monoclinic ordered AlAs₀.₇₅Sb₀.₂₅ (space group Cm) was studied in r²SCAN+D4, where its formation energy per atom equals -0.49 eV/atom.
orthorhombic ordered W₀.₅Mo₀.₅PI (space group Pmc2₁) was studied in r²SCAN+D3(BJ), where its d_max from W to its first coordination shell equals 3.009 Å.